First-principles data

Calculations on Au3O6Sb [Cmmm] with SevenNet-l3i5 (machine-learned potential) yield a minimum optical phonon frequency ω_min at the Γ point (imaginary modes negative) of -191.9 cm⁻¹.
Calculations on Ge4PbS3Te2 [I4mm] with DFT (PBEsol) yield a minimum optical phonon frequency ω_min at the Γ point (imaginary modes negative) of -112.9 cm⁻¹.
Calculations on Au2GaGe2 [Cmc2_1] with DFT (PBEsol) yield a minimum optical phonon frequency ω_min at the Γ point (imaginary modes negative) of 32.93 cm⁻¹.
With PET-MAD-S 1.6 (machine-learned potential), we obtain for Ge2Nb2Si4W [C2/m] a minimum optical phonon frequency ω_min at the Γ point (imaginary modes negative) of 153.3 cm⁻¹.
With r2SCAN meta-GGA, we obtain for Al3Pt2 [P-3m1] (-1.2% uniaxial strain along [0001]) a minimum optical phonon frequency ω_min at the Γ point (imaginary modes negative) of 114.3 cm⁻¹.
With SevenNet-0 (machine-learned potential), we obtain for AsO4Y [I4_1/amd] a minimum optical phonon frequency ω_min at the Γ point (imaginary modes negative) of -457.8 cm⁻¹.
With PET-OMat-S (machine-learned potential), we obtain for Ag3TaSSe3 [R3m] a minimum optical phonon frequency ω_min at the Γ point (imaginary modes negative) of 40.27 cm⁻¹.
Calculations on F6InLi2Na [R3] with SevenNet-0 (machine-learned potential) yield a minimum optical phonon frequency ω_min at the Γ point (imaginary modes negative) of 83.54 cm⁻¹.
Calculations on C4H5PO4S [P-1] with rVV10 yield a minimum optical phonon frequency ω_min at the Γ point (imaginary modes negative) of 46.96 cm⁻¹.
Calculations on F6FePt [R-3] with SevenNet-l3i5 (machine-learned potential) yield a minimum optical phonon frequency ω_min at the Γ point (imaginary modes negative) of 85.89 cm⁻¹.
With PET-OMat-S (machine-learned potential), we obtain for PtIrCu2Al2 [Fmm2] a minimum optical phonon frequency ω_min at the Γ point (imaginary modes negative) of -130.0 cm⁻¹.
With MACE-MPA-0 (machine-learned potential), we obtain for NiZn13 [C2/m] a minimum optical phonon frequency ω_min at the Γ point (imaginary modes negative) of 38.34 cm⁻¹.
Calculations on CS2 [Pnma] with r²SCAN+D3(BJ) yield a minimum optical phonon frequency ω_min at the Γ point (imaginary modes negative) of 21.99 cm⁻¹.
Calculations on Al4Co7Sn [P-3m1] with SevenNet-l3i5 (machine-learned potential) yield a minimum optical phonon frequency ω_min at the Γ point (imaginary modes negative) of 74.14 cm⁻¹.
With r2SCAN meta-GGA, we obtain for Al3Np [Pm-3m] (+4.5% uniaxial strain along [110]) (remark: not the ground state; doubtful) a minimum optical phonon frequency ω_min at the Γ point (imaginary modes negative) of 146.8 cm⁻¹.
Calculations on MgSe2Zn [P-6m2] (+3% uniaxial strain along [0001], other dimensions held) with DFT-LDA yield a minimum optical phonon frequency ω_min at the Γ point (imaginary modes negative) of -112.7 cm⁻¹.